Simulation summary

Mg4Zn3O7 (Imm2) (+3% biaxial strain in the (010) plane, other dimensions held) was studied in PBE, where its m_e* equals 0.25 m_0.

Within optB88-vdW, rhombohedral zinc germanium nitride (R-3m, No. 166) is found to have a hole conductivity effective mass (directional harmonic mean) of 0.639 m_0, a G_VRH of 117.9 GPa, a polycrystalline Young's modulus (Hill) of 294.9 GPa, an elastic stiffness coefficient c11 of 400.4 GPa and an elastic stiffness coefficient c12 of 107.5 GPa.

Within WC, cubic ordered In0.75Al0.25P (P-43m, No. 215) (+2.4% biaxial strain in the (001) plane) is found to have a hole conductivity effective mass (directional harmonic mean) of 0.201 m_0, a strain energy per atom of 7.528 meV per atom and a mean in-plane stress σ_∥ (positive = tensile) of 2.161 GPa.

Within SCAN, TbAs (Fm-3m) (-2.25% biaxial strain in the (001) plane) is found to have a calculated energy band gap of 0.00 eV.

rhombohedral Bi3InSe3Te3 (R3m, No. 160) was studied in PET-OMat-S+D3(BJ) (machine-learned potential) (remark: without LO-TO splitting), where its highest optical phonon frequency at Γ equals 163 1/cm.

monoclinic calcium hafnium ruthenium oxide (Ca2HfRuO6) (C2/m, No. 12) was studied in vdW-DF2, where its atomic volume equals 13.1 A^3/atom.

Within PET-OMAD-S (machine-learned potential), orthorhombic MoTi3Si2Ge2 (Pmm2, No. 25) is found to have a formation enthalpy of -0.46 eV atom⁻¹.

Within PBE, orthorhombic sulphur (Cmmm, No. 65) is found to have a bulk modulus B_0 of 86 GPa. Experiment gives S (orthorhombic, Fddd) a bulk modulus of 7.7 GPa.